MoZnN₂ (#187) | DFT (r2SCAN) | cell volume per atom: 10.0 A^3/atom
ZnHg₂MgTe₄ (#25) | hybrid DFT (HSE06) | cell volume per atom: 33.2 A^3/atom
TiSi₂C₃ (#156), at 6 GPa | MACE-MPA-0 (machine-learned potential) | cell volume per atom: 11.1 A^3/atom
Cu3AuTe2 (I4132) | SevenNet-0 (machine-learned potential) | cell volume per atom: 20.0 A^3/atom